Calculated properties

According to HSE03, LiAlS2 (space group P3m1) has a calculated min. direct gap of 2.360 eV.